Simulation summary

crystal  case  theory  remark  result
MoCp(CO)2(NO) adsorbed on Mo(321) precovered with 10.8 H per nm²  1.67 nm² cell  r2SCAN+rVV10//rev-vdW-DF2  the same calculation in rev-vdW-DF2 missed its lab check on clean surfaces; an adsorbed state may be short-lived  adsorption energy, with more negative values meaning stronger binding -5.30 eV
CH4 at the mono-H-terminated Ge(110) surface, one H per topmost Ge  0.74 intact molecules per nm²  ωB97M-V//r2SCAN+rVV10  not checked against measurements  E_ad (negative values indicate attraction to the surface) -0.12 eV